TaVTi4Ga2 in I4/mmm, +2% biaxial strain in the (001) plane by PBEsol → net spin moment 0.2 μB per atom
RuCo2Si2 in I4/mmm, +2% biaxial strain in (001), no Poisson relaxation by r2SCAN → net spin moment 0.4 μB per atom
ZnMnSi in I4/mmm by r2SCAN (remark: doubtful) → net spin moment 0.2 μB per atom
Au2VZr5 in P-4m2 by r2SCAN (remark: not the ground state) → net spin moment 0.2 μB per atom